crystal	symmetry	functional	ΔH_f [eV per atom]
SnSrS3	No. 221	DFT-LDA	-0.95